Simulation summary

According to HSE06 on r²SCAN geometries, an O atom (bonded to 3 In and 1 Zn; 3.99 Å from the defect) at interstitial H (charge -1; as a hydroxyl; nearest metals Zn at 2.4 Å, In at 2.8 Å, In at 2.9 Å, In at 3.0 Å and In at 3.1 Å) in a-In-Zn-O (cation ratio In:Zn = 2:1) (remark: such values missed their lab check; a learned potential made the glass; metals trap two of the electrons, and in HSE06 such forms are almost never as stable as charge +1) has a quadrupole coupling C_Q of ¹⁷O of 2.35 MHz.
At the DD-PBE0 on HSE06 geometries level, Ga on Si's site next to a vacancy of Si in zinc-blende SiGe in F-43m (an ordered alloy, charge 0, spin 1/2, about C1 symmetry, nucleus: Si with 4 Ge at 2.39 to 2.41 Å, 2.4 Å from the atom with the most spin) shows a net spin on the atom (in its Voronoi cell) of 0.042 electrons.
According to DFT (PBEsol), the band of the Ir-H stretch of IrH bonded to 9 Ir (one mode per cell) at the reacting site after the step Pt(MeCp)Me3 → C9H15Pt* + H* (Pt(MeCp)Me3 dissociates at a C-H bond of the ring's methyl) on Ir(111) covered by a quarter monolayer of fcc-hollow O in a (2×2) structure (in-plane cell area of 1.0 nm²) (remark: not checked against measurements; the product may have lower forms) has an infrared intensity (per cell, field normal to the surface) of 0.5 km/mol.
According to DD-PBE0 on HSE06 geometries, Na_Mg–N_O in magnesium oxide (0 charge state, total spin 1, close to C2v) (remark: such values missed their lab check; not corrected for spin contamination; values under 150 MHz may be the supercell's) has a zero-field splitting D (spin-spin part only) of 42888 MHz and a size of the zero-field splitting E (spin-spin part only) of 34 MHz.
At the CCSD(T)//ωB97X-D3(BJ) level, the gas-phase dissociative electron attachment e⁻ + AlCl2(OSiMe3) → AlCl2 + OSiMe3⁻ (remark: not checked against measurements) shows a thermochemical threshold energy at 0 K of 2.79 eV.
At the r²SCAN on r²SCAN+rVV10 geometries level, an F atom (in F5W; bonded to W; F-W 1.85 Å; one of 2 alike) of the adsorbed product of the step WF6 → WF5* + F* on uncovered (111) face of rhodium (adsorbed at a surface density of 1.01 × 10¹⁴ per cm²) (remark: the product may have lower forms) shows a Bader charge of F (ground state) of -0.60 e, a Bader charge of F (with the core hole, counting its charge) of 0.02 e and an adsorbate's gain of Bader electrons with the core hole (which overstates the charge transfer) of 0.71.
At the G0W0@ωB97X-D3(BJ)//ωB97X-D3(BJ) level, gaseous Si(OH)3 (name: trihydroxosilicon) (remark: not checked against measurements) shows a binding energy of occupied level 7 (counted from the highest, with levels of like energy grouped) of 14.3 eV, a binding energy of occupied level 8 (counted from the highest, with levels of like energy grouped) of 15.0 eV, a binding energy of occupied level 9 (counted from the highest, with levels of like energy grouped) of 18.0 eV, a binding energy of occupied level 10 (counted from the highest, with levels of like energy grouped) of 19.7 eV, a binding energy of occupied level 11 (counted from the highest, with levels of like energy grouped) of 31.4 eV and a binding energy of occupied level 12 (counted from the highest, with levels of like energy grouped) of 32.2 eV.
According to DFT (r2SCAN), interstitially incorporated Au in amorphous Hf₄₁Si₁₁N₄₈ (optimized from starting points in the largest free-volume pockets, avg. over sites) (remark: not checked against measurements; a learned potential made the glass) has a solution energy (against bulk Au) of -0.02 eV.
According to DFT (r2SCAN), an O atom (bonded to 2 In and 2 Zn; 3.00 Å from the defect) at an O vacancy (charge 0; the missing O was bonded to 2 In and 2 Zn; nearest metals In at 1.5 Å, Zn at 1.9 Å, Zn at 2.4 Å, In at 2.5 Å and Zn at 2.9 Å) in a-In-Zn-O (cation ratio In:Zn = 1:2) (remark: not checked against measurements; a learned potential made the glass; includes a lasting rearrangement of the glass; with the core hole its sign may differ) has an initial-state O 1s binding-energy shift (relative to its element's mean in the defect-free film) of 0.00 eV and an initial-state O 1s binding-energy shift (relative to the same atom without the defect) of 0.14 eV.
At the r²SCAN+rVV10 level, a Ta atom (bonded to 5 N, and to N of the surface) of intact adsorbed Ta(NMe2)5 on clean cubic TaN(100) in a distorted geometry (adsorbed at a surface density of 0.65 × 10¹⁴ per cm²) (remark: the thin slab distorts; the surface is metastable, as it has a lower form; partly dissociated, with a bond stretched by over 18%) shows a shortest bond length Ta-N of 2.02 Å, a longest bond length Ta-N of 2.49 Å, a bond length Ta-N (to the surface) of 2.09 Å and a height above the adsorbate-free surface's top heavy atom of 2.4 Å.
At the TASK on r²SCAN+rVV10 geometries level, a ferroelectric o-phase (Pca21) Hf₀.₅Zr₀.₅O₂ (001) layer between two grounded Ti (0001) contacts (8 cation layers, ordered alloy, hcp Ti strained to match the film, abrupt interfaces, single domain, polarization referenced to cubic fluorite) (remark: the same calculation in HSE06 missed its lab check; the film became distorted at an interface) shows an electron barrier (interface that the polarization points away from) of 1.12 eV, an electron barrier (interface that the polarization points toward) of 0.58 eV, a hole barrier (interface that the polarization points away from) of 4.19 eV and a hole barrier (interface that the polarization points toward) of 4.73 eV.
At the r²SCAN+rVV10 with HSE06 band edges + a polaron self-interaction correction level, a Sc_Zn center in ordered Mg₀.₅Zn₀.₅Se in P4̄m2 (ordered alloy) (remark: less sure for a partly filled d or f shell; the host's gap may be too narrow; this method missed its lab check) shows a transition level above valence band (+1/0) of 2.40 eV and a transition level below conduction band (+1/0) of 0.54 eV.
According to hybrid DFT (HSE06), S_Ge–In_Ge in germanium (lowest-energy configuration for each charge state) has a lowest principal value of the elastic dipole (positive if it expands the crystal) (charge +1, Fermi level at the valence band top) of 4.2 eV, a middle principal value of the elastic dipole (positive if it expands the crystal) (charge +1, Fermi level at the valence band top) of 5.4 eV and a highest principal value of the elastic dipole (positive if it expands the crystal) (charge +1, Fermi level at the valence band top) of 5.4 eV.
At the binary-encounter-Bethe (BEB) theory on G0W0 levels//ωB97X-D3(BJ) level, gaseous ReOF (name: fluorooxorhenium) (remark: not checked against measurements) shows a total electron-impact ionization cross section at 10 eV of 0.160 Å², a total electron-impact ionization cross section at 12 eV of 0.614 Å², a total electron-impact ionization cross section at 15 eV of 1.39 Å², a total electron-impact ionization cross section at 20 eV of 3.04 Å², a total electron-impact ionization cross section at 30 eV of 5.35 Å² and a total electron-impact ionization cross section at 50 eV of 7.32 Å².
According to DD-RSH-CAM, a Ru_Al center in ordered In₀.₂₅Al₀.₇₅P in P4̄3m (ordered alloy) (remark: less sure for a partly filled d or f shell; a charge may not be stable) has a transition level above valence band (-1/-2) of 2.25 eV and a transition level below conduction band (-1/-2) of 0.30 eV.
According to r²SCAN+rVV10 on rescaled r²SCAN geometries, B at a vacancy trap on the C sublattice of tantalum hemicarbide in P3̄m1 (remark: not checked against measurements) has a log10 of the vacancies per host atom needed to trap half of the B (100 °C) of -44.8, a log10 of the vacancies per host atom needed to trap half of the B (400 °C) of -24.8 and a log10 of the vacancies per host atom needed to trap half of the B (800 °C) of -15.6.